Computed values

HfFePb in Pnma / PBEsol (remark: doubtful: the average over energy may be far from the value at the Fermi level itself, and can even change the other way) / density of states within about 0.4 eV of the Fermi energy: 0.803 states/eV per atom
TaGa2O4 in Imma / BEEF-vdW / density of states within about 0.4 eV of the Fermi energy: 0.197 states/eV per atom
CuV3O8 in C2/m / TASK / density of states within about 0.4 eV of the Fermi energy: 0.322 states/eV per atom / spin polarization P close to the Fermi level: 33.79 % / largest local magnetic moment (spin contribution): 0.838 μB
Cd2Al in Immm, constrained to the Ag2Al lattice / r2SCAN (remark: doubtful: a control may not isolate what it is meant to, or may not be quite as described) / density of states within about 0.4 eV of the Fermi energy: 0.365 states/eV per atom
Zr2NbReS8 in Imm2 / r2SCAN / density of states within about 0.4 eV of the Fermi energy: 0.303 states/eV per atom
Zr7W6O30 in P3 / PBEsol / density of states within about 0.4 eV of the Fermi energy: 0.199 states/eV per atom / isotropic shear modulus μ (Hill approximation): 60.43 GPa / VRH-averaged elastic modulus E: 151.9 GPa / elastic stiffness constant C11: 180.5 GPa / elastic stiffness constant C12: 87.66 GPa / elastic stiffness constant C13: 56.83 GPa
TiVCr2N4 in Pm / PBEsol (remark: doubtful: it relaxed to a cell whose proportions differ from the given one's by over 8%) / density of states within about 0.4 eV of the Fermi energy: 0.562 states/eV per atom / spin polarization P close to the Fermi level: 17.93 % / largest local magnetic moment (spin contribution): 2.304 μB / configurational energy (Pmmm ordering taken as zero): 5.638 meV per atom
Cu2SnSiP4 in Fmm2 / PBEsol / density of states within about 0.4 eV of the Fermi energy: 0.381 states/eV per atom / configurational energy (I-4 ordering taken as zero): -5.817 meV per atom